Simulation summary

K2NaAsCl6 in Fm-3m, at 4 GPa | HSE06@PBE | calculated bandgap energy: 4.01 eV